Compound & System & Theory & Remark & Result \\
\hline
Si(100)-(2×1), with one H on each dimer atom & Cl atom (bonded to Ga; one of 3 alike) of intact adsorbed GaCl3, coverage 0.85 per nm² & r²SCAN+rVV10 & at best metastable, as a reacted form is lower & length of the Cl–Ga bond 2.14 Å; vertical position with respect to the top non-H surface atom prior to adsorption 2.1 Å \\
gaseous chlorodimethylgallium (GaMe2Cl) & Cl atom (bonded to Ga), isolated molecule & r²SCAN+rVV10 & - & length of the Cl–Ga bond 2.17 Å \\
bare NiAl(110) & Cl atom (in Cl2Ga; bonded to Ga) of reacted GaCl3 (split into Cl2Ga (on Al and Ni) and Cl (on Al and Ni)), coverage 1.08 per nm² & r²SCAN+rVV10 & other products may be lower & length of the Cl–Ga bond 2.14 Å; vertical position with respect to the top non-H surface atom prior to adsorption 3.7 Å \\
pristine am-InGaZnO$_{4}$ surface & Cl atom (bonded to Ga, and to In of the surface) of intact adsorbed GaCl3, surface coverage 0.86 nm⁻² & r²SCAN+rVV10 & one small patch, and a learned potential made the glass; partly dissociated, with a bond stretched by over 18% & length of the Cl–Ga bond 2.34 Å; Cl(adsorbate)-In(surface) bond distance 2.61 Å; vertical position with respect to the top non-H surface atom prior to adsorption 0.8 Å \\
bare (110) face of GaAs & Cl atom (bonded to Ga of the surface) of reacted SiCl4 (split into Cl3Si (on As) and Cl (on Ga)), surface coverage 0.74 nm⁻² & r²SCAN+rVV10 & other products may be lower & Cl(adsorbate)-Ga(surface) bond distance 2.18 Å; vertical position with respect to the top non-H surface atom prior to adsorption 1.6 Å \\